DFT results

tetragonal potassium lanthanum gold oxide KLaAu4O8 in I-4, +1% biaxial strain parallel to (001) / PBEsol / strain normal to the (001) plane -0.702 %
rutile-type ZrO2 in P4_2/mnm, +1.2% biaxial strain parallel to (001) / PBEsol / strain normal to the (001) plane -0.749 %
tetragonal Ge9Si in I-4m2, -2.4% biaxial strain parallel to (001) / r2SCAN / strain normal to the (001) plane 1.686 %
tetragonal cobalt nickel silicide CoNiSi4 in P4/mmm, +1% biaxial strain parallel to (001) / PBE / strain normal to the (001) plane -1.115 %
Ca2ZnN2 in I4/mmm, +2.4% biaxial strain in the (001) plane / PBEsol / strain normal to the (001) plane -0.809 %
tetragonal LuNi2B2C in I4/mmm, +3% biaxial strain parallel to (001) / PBEsol / strain normal to the (001) plane -3.091 %
xenotime-type ScPO4, +1% biaxial strain parallel to (001) / PBE / strain normal to the (001) plane -0.561 %
tetragonal lead hafnium tantalum oxide Pb2HfTaO6 in P4/mmm, +0.5% biaxial strain parallel to (001) / PBEsol / strain normal to the (001) plane -0.284 %
tetragonal thallium aluminum hydride TlAlH4 in I4/mcm, +1.5% biaxial strain parallel to (001) / PBE / strain normal to the (001) plane -1.386 %
rutile GeO2 in P4_2/mnm, -1.5% biaxial strain parallel to (001) / PBE / strain normal to the (001) plane 0.969 %
tetragonal Mn-Fe-Co-Ni compound MnFeCo3Ni3 in P-4m2, +2.4% biaxial strain parallel to (001) / PBEsol / strain normal to the (001) plane -2.851 %
ZrWTe8 in P422, +1.2% biaxial strain in the (001) plane / PBEsol / strain normal to the (001) plane -0.412 %
tetragonal strontium hafnium zirconium oxide Sr3Hf2ZrO9 in P4/mmm, -3% biaxial strain parallel to (001) / r2SCAN / strain normal to the (001) plane 1.450 %
tetragonal lanthanum silicide La3Si2 in P4/mbm, -0.8% biaxial strain parallel to (001) / r2SCAN / strain normal to the (001) plane 0.568 %
Sr2AsF in P4/mmm, -1% biaxial strain in the (001) plane / PBEsol / strain normal to the (001) plane 0.216 %
Ruddlesden-Popper Sr2SnO4 in I4/mmm, +1.5% biaxial strain in the (001) plane / PBE / strain normal to the (001) plane -0.933 %
tetragonal SrCaMoWO8 in I-4, +2% biaxial strain parallel to (001) / PBE / strain normal to the (001) plane -1.617 %
tetragonal cadmium mercury sulfide CdHgS2 in P-4m2, -2.25% biaxial strain parallel to (001) / PBEsol / strain normal to the (001) plane 3.324 %
Ba2ZrTiO6 in P4mm, -1.2% biaxial strain in the (001) plane / PBE / strain normal to the (001) plane 1.713 %
tetragonal strontium hafnium titanium oxide Sr2HfTiO6 in I4/m, +3.6% biaxial strain parallel to (001) / PBEsol / strain normal to the (001) plane -1.892 %
tetragonal Zr-Cu-In-Bi compound ZrCuInBi in P4/nmm, +2% biaxial strain parallel to (001) / PBE (remark: doubtful) / strain normal to the (001) plane -2.111 %
tetragonal CuFeOTe in P4/nmm, -1.2% biaxial strain parallel to (001) / rev-vdW-DF2 / strain normal to the (001) plane 0.280 %
kesterite-type Cu2ZnSnSe4, -2.25% biaxial strain parallel to (001) / r2SCAN / strain normal to the (001) plane 2.743 %
L10 AuCu, +1% biaxial strain parallel to (001) / PBEsol (remark: doubtful) / strain normal to the (001) plane -1.713 %